| Formula | Space group | Case | Theory | Remark | Result |
|---|---|---|---|---|---|
| Pd5GeP | P4/mmm | on the lattice of Pd5SnP | PBEsol | - | density of states within about 0.2 eV of the Fermi level 0.462 states/eV per atom; shear modulus (Hill average) 44.07 GPa; Young's modulus (Hill average) 120.2 GPa; elastic constant C11 199.9 GPa; elastic constant C12 147.8 GPa; elastic constant C13 104.1 GPa |
| CaPb3Ge2O8 | C2 | - | HSE06 | - | lattice constant a 6.971 Å; lattice constant b 9.843 Å; lattice constant c 6.964 Å; density 7.151 g/cm³; mean distance to the nearest neighbour 1.933 Å; β of the conventional cell 114.7 ° |
| CrSiO3 | Pmma | - | rev-vdW-DF2 | not the ground state | largest spin moment on one atom 3.576 μB |
| Pt3Au3NiSn | Amm2 | - | PBEsol | - | net moment 0.04 μB/atom |